DFT results

Crystal, Symmetry, Functional, Result
InTe2, "C2/m, monoclinic", r2SCAN+rVV10, elastic constant (C46) -0.1 GPa
Y2CaTe4, "Imma, orthorhombic", r2SCAN+rVV10, elastic constant (C11) 74.4 GPa; elastic constant (C12) 28.2 GPa; elastic constant (C13) 12.6 GPa; elastic constant (C22) 62.0 GPa; elastic constant (C23) 13.2 GPa; elastic constant (C33) 96.4 GPa